The Co_Al-O_i pair in Al (Fm-3m) (3.37 Å pair in a 108-site cell, 2 host atoms common to both first shells, O–Al coordination number 4) was studied in RPBE on rescaled r²SCAN geometries (remark: not checked against measurements; takes r2SCAN's k-mesh correction, which is too large for this functional; too high if the lone guest has a lower state with a moment; may not be converged with the k-mesh), where its binding energy (positive if they attract) equals 0.045 eV.
An O atom (bonded to 2 In and 2 Ga; 3.51 Å from the defect) at interstitial H (charge -1; as H on metal; nearest metals Zn at 1.6 Å, In at 1.9 Å, Ga at 2.8 Å, In at 2.9 Å and In at 2.9 Å) in amorphous In-Ga-Zn-O (In:Ga:Zn = 1:2:1) was studied in DFT (r2SCAN) (remark: such values missed their lab check; a learned potential made the glass; usually not the lowest form at this charge), where its quadrupole coupling C_Q of ¹⁷O equals 3.34 MHz and its field-gradient asymmetry η equals 0.54.
An O atom (bonded to 1 In and 2 Ga at 1.86 to 2.15 Å) in amorphous indium-gallium oxide (1:1 In:Ga) (no defects, quench #4) was studied in LAK on r²SCAN geometries (remark: such values missed their lab check; a learned potential made the glass), where its quadrupole coupling C_Q of ¹⁷O equals 3.88 MHz.
A Ni atom (bonded to 8 C) of intact adsorbed NiCp2 on NiSi(010) (clean surface, Pnma indexing, b = shortest axis) (adsorbed at an areal density of 0.89/nm²) was studied in r²SCAN ΔSCF on r²SCAN+rVV10 geometries (remark: its lab check passed, but had no case like this; the thin slab distorts; the surface is metastable, as it has a lower form; partly dissociated, with a bond stretched by over 18%; less sure for a transition metal in a compound), where its initial-state part of the Ni 2p3/2 shift (relative to the substrate's own line) equals -0.98 eV.
a single iridium adatom on the iridium/silicon-terminated (010) face of MnP-structured IrSi (bulk-terminated surface) was studied in DFT (r2SCAN) (remark: this method missed its lab check on pure metals' adatoms; the perfect crystal would probably distort at 0 K; may include the magnetism of the slab's underside; uses lower magnetic states in which it wasn't relaxed; this ideal face wouldn't be stable in equilibrium; the crystal distorts easily, so it may depend on the cell), where its migration barrier (along [100]) equals 1.30 eV.
Within r²SCAN with semicore states, a Ga atom (bonded to 4 O at 1.82 to 1.86 Å) in low-density a-InGaZnO4 model with ρ = 5.24 g·cm⁻³ (no defects, quench #6) (remark: such values missed their lab check; a learned potential made the glass) is found to have a quadrupole coupling C_Q of ⁷¹Ga of 12.9 MHz.
An O atom (bonded to 3 In and 1 Zn; 3.94 Å from the defect) at an O vacancy (charge +2; the missing O was bonded to 4 In; nearest metals In at 1.8 Å, In at 2.2 Å, In at 2.2 Å, In at 2.8 Å and In at 3.6 Å) in amorphous In-Ga-Zn-O (In:Ga:Zn = 5:1:6) was studied in LAK on r²SCAN geometries (remark: such values missed their lab check; a learned potential made the glass; includes a lasting rearrangement of the glass; the sign means little, as η is near 1), where its quadrupole coupling C_Q of ¹⁷O equals -0.92 MHz.
the Au + Bi system (two neutral atoms in free space) (lowest electronic state found, relative to the separated-atom limit) was studied in scalar-relativistic PBE0 (remark: not checked against measurements; lacks spin-orbit coupling, which matters here), where its interaction energy (1.2 Å apart) equals 171.9 eV, its interaction energy (1.3 Å apart) equals 112.2 eV, its interaction energy (1.4 Å apart) equals 72.41 eV, its interaction energy (1.5 Å apart) equals 46.16 eV, its interaction energy (1.6 Å apart) equals 29.01 eV and its interaction energy (1.8 Å apart) equals 10.41 eV.